Computed values

We ran r2SCAN on Ca2InSn (space group #38) and found that its density is 4.23 g/cm^3, its formation energy ΔEcp relative to the most competing phases is 7 meV atom⁻¹, its E_coh is 3.15 eV per atom and its DOS at the Fermi level is 0.24 per eV per atom. We ran r²SCAN+rVV10 on PdIn24As7Se48 (space group P1) and found that its formation energy is -0.50 eV per atom. When the (211) face of B2 ZrZn is calculated with r2SCAN, the vacuum work function is 3.78 eV. When Ti3Nb2MoB4 (space group #38) is calculated with r2SCAN, the bulk modulus B is 227 GPa. When the (112) surface of Ti6Ga2N (space group P4/mmm) is calculated with r2SCAN, the surface energy per unit area is 2.00 J/m². We ran r²SCAN+rVV10 on Hg4I7Br (space group #2) and found that its volume is 39.4 Å^3/atom. When TiNb3C4 (space group #65) is calculated with r2SCAN, the surface energy γ of the lowest-energy face in its most stable termination at the carbon-rich limit is 1.50 J/m² and the Φ (lowest-energy face, lowest-energy termination, C-rich limit) is 3.57 eV. We ran a hydrogen-like model (on r²SCAN+rVV10's band mass) on a hydrogen interstitial defect in RhSbAs (space group #14) (remark: a hydrogen-like estimate) and found that its trap depth of the deepest defect level, relative to the nearest band edge is 0.01 eV and its donor level below the CBM is 0.01 eV. When a sulfur interstitial defect in Hf3Cu4Si2 (space group #189) is calculated with r2SCAN, the S–host binding energy for a single guest atom is -0.72 eV, the V(host + one S atom) − V(host) is 20.2 Å³ and the difference in total cell magnetic moment (with minus without one interstitial S atom) is 0.00 μ_B. We ran r2SCAN on Pd8Sn (space group #139) and found that its net magnetic moment μ is 0.00 Bohr magnetons per atom. We ran HSE06 on scheelite-type PbWO4 (space group I41/a) and found that its HSE06 conduction-band complexity factor is 6.3, its me* (HSE06, lightest direction) is 0.80 mₑ, its me* (HSE06, heaviest direction) is 9.14 mₑ, its smallest HSE06-calculated vertical energy difference between the electron band and the next band near the CB edge is 0.35 eV, its assured electron complexity factor (HSE06) is 6.3 and its assured electron DOS mass mde calculated with the HSE06 hybrid functional is 3.96 mₑ. When the (0001) surface of Ba2CuO2Br (space group R-3m) is calculated with r2SCAN, the surface energy per unit area is 0.46 J/m². We ran RPBE on the (001) face of MgHg4Te5 (space group #119) (remark: relaxed again to a volume 8% larger than its try's) and found that its RPBE adsorption energy of H is 0.99 eV. When Hf2TiN3 (space group I4/mmm) is calculated with r2SCAN, the rigidity modulus is 170 GPa and the Young modulus is 422 GPa. When the (310) face of CaCu4Ga2 (space group #136) is calculated with RPBE, the adsorption energy of intact N2 (RPBE) is -0.11 eV. When spinel cobalt rhodite is calculated with r2SCAN, the net magnetic moment μ is 0.00 Bohr magnetons per atom. We ran r2SCAN on BeCdSn2P4 (space group #82) (remark: no self-trapped carrier was found) and found that its stabilisation energy of the self-trapped hole relative to the delocalised hole is 0.00 eV. When a carbon interstitial defect in Zr3NiAs2 (space group #62) is calculated with r2SCAN, the C–host binding energy for a single guest atom is 0.32 eV, the V(host + one C atom) − V(host) is 10.0 Å³ and the difference in total cell magnetic moment (with minus without one interstitial C atom) is 0.00 μ_B. When the (011) face of CaLa2PtO6 (space group #14) is calculated with r²SCAN+rVV10, the surface energy per unit area is 1.60 J/m². We ran HSE06 on Sc15In32AlO72 (space group P3) and found that its computed E_gap with SO coupling is 3.97 eV. We ran r2SCAN on Zr5Bi (space group Cmmm) and found that its density is 7.89 g/cm^3, its formation energy ΔEcp relative to the most competing phases is 54 meV atom⁻¹, its E_coh is 5.28 eV per atom and its DOS at the Fermi level is 0.99 per eV per atom. We ran r2SCAN on ZnScAlO4 (space group #63) and found that its volume is 11.1 Å^3/atom. We ran r²SCAN+rVV10 on the (001) surface of AgCuCdSiTe4 (space group I-4) (remark: may be polar) and found that its surface energy per unit area is 0.57 J/m². When the (10-10) face of tantalum nitride (space group #194) is calculated with r2SCAN, the surface energy per unit area is 1.54 J/m². We ran OFR2 on Ta3Ge (space group P42/n) and found that its formation energy is -0.29 eV per atom. We ran the study of doping limits (r²SCAN+rVV10, against HSE06's band edges) on MgMo3S4 (space group P-1) and found that its n-type doping limit below the conduction band minimum is 1.16 eV, its VBM-referenced Fermi energy at the hole-doping limit is 0.03 eV and its lesser of the p-type doping limit above EV and the n-type doping limit below EC is 0.03 eV. We ran r²SCAN+rVV10 on a neutral Te vacancy in LaBi3Te6 (space group R3m) and found that its M_tot(with vacancy) − M_tot(pristine) is 0.00 μ_B. When BiScTe3 (space group #160) (start: r²SCAN) is calculated with G₀W₀@r²SCAN, the minimum direct G0W0 band gap (r2SCAN starting point) is 1.49 eV and the ΔEg (direct minus fundamental, G0W0 from r²SCAN) is 0.01 eV. When the (311) face of cubic Laves phase NdIr2 is calculated with r2SCAN, the surface energy per unit area is 1.94 J/m². We ran r2SCAN on WN2 (space group Fd-3m) and found that its rigidity modulus is 28 GPa and its Young modulus is 79 GPa. We ran r²SCAN+rVV10 on the (221) surface of La3ScO (space group Pm-3m) and found that its surface energy per unit area is 1.22 J/m². We ran r²SCAN+rVV10 on the (20-1) face of Co4Pt (space group #11) and found that its vacuum work function is 4.93 eV.